First-principles data

Task: estimate the PET-OMat-S (machine-learned potential) result for BN in Fmm2 (remark: doubtful: it includes the strain energy of another functional's geometry).
Answer: E − E(P63/mmc) -6.93 meV/atom